DFT results

| compound | space group | system | method | remark | result |
|---|---|---|---|---|---|
| Sr2LuInTe4 | #10 | constrained to the Sr2LaInTe4 lattice | PET-OMat-S (machine-learned potential) | - | B0 26 GPa |
| Ni4SiGe3 | #6 | biaxial ε∥ = -1.5%, (010) plane | DFT (PBEsol) | doubtful | E_strain 3.524 meV atom⁻¹ |
| TaPtTe5 | #63 | +3% biaxial strain parallel to (010), zero out-of-plane strain | rev-vdW-DF2 | - | DOS within ~0.4 eV of EF 0.351 states/eV per atom; E_strain 22.33 meV atom⁻¹; half-trace of the in-plane stress tensor (compression negative) 3.922 GPa |
| CoAg2Cu | P4/mmm | - | DFT (PBEsol) | - | DOS within ~0.2 eV of EF 0.864 states/eV per atom; arithmetic mean of the Voigt and Reuss shear moduli 49.33 GPa; Hill-averaged Young's modulus 133.1 GPa; elastic constant C11 234.0 GPa; elastic constant C12 91.53 GPa; elastic constant C13 125.7 GPa |
| Pt4Mg3Al | #139 | - | r2SCAN+SOC | - | DOS within ~0.2 eV of EF 0.197 states/eV per atom |
| ε-iron | - | shear strain of +2.4% between the [11-20] and [1-100] directions | PBEsol+DMFT | - | largest screened d-shell local moment in the paramagnetic phase 0.314 μB; largest instantaneous d-electron local moment 1.855 μB; quasiparticle mass enhancement 1.544 |
| germanium diselenide | #122 | - | DFT (r2SCAN) | - | harmonic mean of the directional hole effective masses 0.504 mₑ |
| Ba2Sr2Sb2O | #139 | - | DFT (r2SCAN) | - | heat of formation -1.87 eV atom⁻¹ |
| CaBi2S4 | #97 | - | DFT (r2SCAN) | - | harmonic mean of the directional hole effective masses 0.754 mₑ |
| Ta5VCo10 | #71 | +3% biaxial strain parallel to (001), zero out-of-plane strain | DFT (PBEsol) | - | mean nearest-neighbor separation 2.497 angstrom; shortest V–neighbor distance in the first coordination shell 2.440 angstrom; longest V bond length in the first coordination shell 2.581 angstrom |
| CaSnCl4 | #12 | constrained to the CaSnBr4 lattice | rev-vdW-DF2 | - | B0 4 GPa |
| Cs2SCl2Br4 | #139 | - | DFT (PBEsol) | without LO-TO splitting | maximum zone-center phonon frequency (no LO-TO splitting) 319 1/cm |